Compound; Case; Theory; Remark; d(Al_ads–Rh_surf), shortest [Å]; d(C_ads–Rh_surf), shortest [Å]; Longest intra-adsorbate Al-C bond length [Å]
Al(CH3)3 adsorbed on Al/Rh-terminated RhAl(110) precovered with 15.8 Rh per nm²; 1.01 nm² cell; rev-vdW-DF2; "a bond is so stretched that an adsorbate may be little more than its pieces; an adsorbed state may be short-lived; it may split as it lands"; 2.44; 2.09; 2.46